DFT results

Formula, Case, Method, Remark, Electron affinity [eV]
SnBrI, "sheet, on the lattice of PbBrI", DFT-PBE, doubtful, 4.4